Computed values

Calculations on MgMn3F8 in Immm with r2SCAN meta-GGA yield a largest atomic spin magnetic moment of 4.621 μ_B. With MACE-MPA-0 (machine-learned potential), we obtain for BaEuTi$_{2}$O$_{6}$ in P4/mmm a bulk modulus K of 175 GPa. With PBE+D3(BJ), we obtain for the (11$\bar{2}$0) surface of rhombohedral bismuth in R$\bar{3}$m (9.0 Å slab) (remark: doubtful) a DOS near E$_{F}$ (about ±0.2 eV) of 0.249 states/eV per atom. With DFT (PBE), we obtain for SnTiSiO$_{6}$ in P1 a volume of 17.0 Å3/atom. Calculations on TbLaTe$_{6}$ in Amm2 with r2SCAN meta-GGA (remark: not the ground state) yield a DOS near E$_{F}$ (about ±0.2 eV) of 0.234 states/eV per atom, a spin polarisation near the Fermi level of -12.06 % and a largest atomic spin magnetic moment of 5.965 μ_B. With PBE+D3(BJ), we obtain for a free-standing 2D crystal of antimony telluride in Pnma (1L nanosheet) (remark: doubtful) a reciprocal of the direction-averaged inverse hole effective mass of 0.491 m₀. Calculations on InAl$_{2}$P$_{2}$As in P3m1 with DFT (PBEsol) yield an a-axis length of 4.013 Å, a cell length c of 9.832 Å, a density ρ of 3.702 g/cm3, an average nearest-neighbour interatomic distance of 2.419 Å and a minimum atomic pair distance r$_{min}$ of 2.355 Å. With DFT (PBE), we obtain for a neutral Ca vacancy in CsCaH3 in R-3m (under -1% of biaxial strain in the (111) plane (on the ordered crystal's own axes), 45-atom cell) a net spin magnetization integrated over the cell of 2 μ_B and a largest atomic spin magnetic moment of 0.097 μ_B. With HSE06 hybrid DFT, we obtain for the (100) surface of anti-K2NiF4-type Ca$_{4}$P$_{2}$O (8.9 Å slab) an electron affinity χ of 1.92 eV. Calculations on the (11$\bar{2}$0) surface of PtPdNi$_{2}$Si$_{2}$ in P3m1 (5.8 Å slab) with r2SCAN meta-GGA yield a WF of 4.96 eV. With HSE06@PBE, we obtain for the neutral O vacancy in KRbSn$_{2}$O$_{3}$ in R$\bar{3}$m (28-atom host supercell) a calculated widest band gap in the vicinity of the Fermi level of 1.046 eV and a calculated E$_{gap}$ (HOMO-LUMO) of 1.046 eV. With DFT (PBE), we obtain for Ga substituting for Zn in MgZn2O3 in Imm2 (1 in 10) an a-axis length of 3.289 Å, a length of lattice vector b of 9.829 Å, a cell length c of 4.606 Å, a mean dopant-site bond length (CN = 4) of 1.910 Å and a ΔV$_{atom}$/V$_{atom}$ of 0.810 %. As measured, Sb2O5 (phase not stated) has a band gap of 3.0 eV (anodic passive film on the metal). With RPBE, we obtain for antimony pentoxide in Cmcm a calculated E$_{gap}$ of 0.47 eV. Calculations on Cu$_{2}$GaBSe$_{4}$ in I$\bar{4}$ with PBE+D3(BJ) yield a calculated E$_{gap}$ of 0.86 eV. With DFT (PBEsol), we obtain for In$_{4}$PAs$_{3}$ in Cm (remark: doubtful: it includes the strain energy of another functional's geometry) a heat of formation of -0.21 eV per atom. Calculations on Rh$_{2}$CdPbGe$_{2}$ in Cm with DFT-LDA (remark: doubtful: the cell and its end members may not have kept one structure) yield an alloy formation enthalpy from the Fmm2 parent compounds Rh$_{2}$CdPb$_{3}$ and Rh$_{2}$CdGe$_{3}$ of 44.33 meV atom⁻¹. With r2SCAN meta-GGA, we obtain for the (100) surface of MnFeNi$_{2}$ in I$\bar{4}$m2 (7.1 Å slab) (remark: doubtful) a spin polarisation near the Fermi level of -55.00 %. With SevenNet-0 (machine-learned potential), we obtain for the (11$\bar{2}$0) surface of CdZnO$_{2}$ in P3m1 (13.5 Å slab) a surface energy of 0.54 J m-2. With PBE+D3(BJ), we obtain for a substitutional In impurity at the Sn site in ilmenite-type zinc metastannate (1 in every 8 substituted) (remark: doubtful: it includes the strain energy of another functional's geometry) a ΔE$_{sub}$ of 1.87 eV. With HSE06@PBE, we obtain for the (010) surface of SrSnS$_{3}$ in Pnma (7.7 Å slab) an IP of 6.09 eV. With DFT (PBE), we obtain for the (111) surface of L12 AuCu$_{3}$ in Pm$\bar{3}$m (6.5 Å slab) (remark: doubtful: the k-mesh, or the interpolation on it, may be too coarse) a DOS near E$_{F}$ (about ±0.2 eV) of 0.501 states/eV per atom. Experimentally, Au (Fm-3m) has a vacancy formation energy of 0.95 eV (best value from quenching and positron annihilation). Calculations on a neutral vacancy in gold (relative to the pure elements, supercell of 27 atoms) with DFT (PBE) (remark: doubtful) yield a defect formation enthalpy ΔH$_{f}$ of 0.40 eV. With HSE06 hybrid DFT, we obtain for neutral Al on the Sb site in Al$_{4}$PAs$_{2}$Sb in R3m (32-atom host supercell) a calculated E$_{gap}$ (HOMO-LUMO) of 0.000 eV. With r2SCAN meta-GGA, we obtain for the neutral Zr vacancy in HfZrN$_{2}$ in I4$_{1}$/amd (32-atom host supercell) a DOS near E$_{F}$ (about ±0.4 eV) of 0.257 states/eV per atom. With DFT (PBE), we obtain for PtInGa in F$\bar{4}$3m a DOS near E$_{F}$ (about ±0.2 eV) of 0.418 states/eV per atom, an average Fermi velocity of 9.977 10⁵ m/s, a G$_{Hill}$ of 21.41 GPa, a VRH-averaged elastic modulus E of 59.76 GPa, an elastic constant C$_{11}$ of 122.3 GPa and an elastic constant C$_{12}$ of 81.67 GPa. Calculations on the (110) surface of Mo$_{2}$Co$_{2}$Ni in I4/mmm (7.4 Å slab) with DFT (PBEsol) yield a DOS near E$_{F}$ (about ±0.2 eV) of 1.375 states/eV per atom, a spin polarisation near the Fermi level of -32.52 % and a largest atomic spin magnetic moment of 1.220 μ_B. Calculations on the (110) surface of CsCl-type PtAl (6.6 Å slab) with DFT (PBE) yield an average nearest-neighbour interatomic distance of 2.622 Å, a geometric slab thickness excluding atomic radii of 4.472 Å and a minimum atomic pair distance r$_{min}$ of 2.564 Å. With PET-MAD-S 1.6 (machine-learned potential), we obtain for SnGe$_{4}$Se$_{2}$Te$_{3}$ in Cm a lowest zone-center optical phonon frequency (negative if imaginary) of 41.51 1/cm. Calculations on TiNiGe$_{2}$ in Pmn2$_{1}$ with DFT (PBEsol) yield a DOS near E$_{F}$ (about ±0.2 eV) of 0.421 states/eV per atom. Calculations on Cu substituting for Cr in TiCrP in P-62m (1 in 9) with r2SCAN meta-GGA yield a DOS near E$_{F}$ (about ±0.4 eV) of 0.509 states/eV per atom. With DFT (PBEsol), we obtain for a substitutional O impurity at the H site (site 3 of 3) in Li$_{2}$BaSrH$_{6}$ in P4/mmm (O doping level: 8.33%) an a-axis length of 3.799 Å, a cell length c of 7.984 Å, a mean dopant-site bond length (CN = 2) of 1.825 Å and a ΔV$_{atom}$/V$_{atom}$ of 0.208 %. With PET-OMAD-S (machine-learned potential), we obtain for Ga3Al2As2P3 in Cm a volume of 21.2 Å3/atom.